formula; space group; system; theory; result
cubic Sc2O3; Ia-3; -; r2SCAN+rVV10; E_surf of the energetically most favourable (001) termination 2.354 J/m^2
InTi4N3; P63/mmc, hexagonal; face: (0 0 1); DFT (r2SCAN); "E_surf of the energetically most favourable (001) termination 1.05 J/m^2; WF of the (001) termination with the lowest surface energy 3.84 eV"